[DFT-PBEsol] wurtzite AlN doped with 16.7% Sc on the cation sites, (0001) film, εxx = εyy = -1%, single SQS cell (Al40Sc8N48) (remark: not checked against measurements): longitudinal sound speed along c at open circuit = 9.76 km/s
[r²SCAN-D4//ωB97X-D3(BJ)] metathesis reaction ZrCl4 + SiH2I2 → ZrCl3I + SiH2ClI in the gas phase (remark: not checked against measurements): activation enthalpy at 298 K (from separated reactants, singlet path) = 77.5 kJ/mol
[rev-vdW-DF2] amorphous SiO2 slab bearing 4.1 OH per square nanometer of surface, band of the bend of OH bonded to Si (mixed with the Si-O stretch of OH bonded to Si; the higher in wavenumber of 2 such; one mode per cell) at the reacting site before the step O-H* + O-HfCl3* → (O)2HfCl2* + HCl (earlier: HfCl4 binds at O-H and loses Cl as HCl), 1.5 nm² supercell (remark: not checked against measurements; one small patch, and a learned potential made the glass): infrared intensity (per cell, field normal to the surface) = 6.3 km/mol
[r²SCAN+rVV10] vacancy-compensated Al-doped Pca2₁ ZrO2, Al on 6.25% of cation sites and vacancies on 1.56% of O sites, (111)-oriented film, ε = +2% (biaxial), one Zr30Al2O63 special quasirandom structure, monodomain, x1 along the long cell axis, x3 along P referenced to fluorite (remark: not checked against measurements; the polar phase is strongly distorted): elastic constant C44 = 67 GPa, elastic constant C55 = 6 GPa, elastic constant C66 = 73 GPa
[r²SCAN+rVV10//rev-vdW-DF2] elementary step BH2N(C(CH3)(NCH3))(CH3)* → BH2* + Me-amd* on the (111) surface of iridium, Me-amd: N,N'-dimethylacetamidinate (remark: not checked against measurements; a bond is so stretched that an adsorbate may be little more than its pieces): reaction energy (each species adsorbed separately) = 0.09 eV
[harmonic transition-state theory on RPBE//rev-vdW-DF2] SiH3Cl(a) → SiH2Cl(a) + H(a) on Si-terminated t-MoSi2(112) predosed to a coverage of 14.5 F atoms/nm², 1.24 nm² surface supercell (remark: the layer has a lower arrangement that the search missed; the surface itself rearranges; the layer rearranges into a higher form than its reference, and a lower one may exist; may include a further rebuilding of the surface): log10 of the reaction probability per collision from the gas (300 °C, if the layer doesn't block it) = -22.2
[ωB97X-D3(BJ)] gaseous Pt(SiH2CH3)(CH3)(CO)2: dipole moment = 2.08 D
[PBEsol on HSE06 geometries] diamond cubic Si, N_i–O_i center, charge 0, spin 1/2, about Cs symmetry, nucleus: Si with 1 N at 1.75 Å and 3 Si at 2.32 to 2.42 Å, 2.72 Å from the atom with the most spin (remark: this charge is never the stable one; the isotropic part lacks core polarization): isotropic ²⁹Si hyperfine coupling a = -37.9 MHz, axial ²⁹Si hyperfine coupling b (A∥ = a + 2b) = -1.12 MHz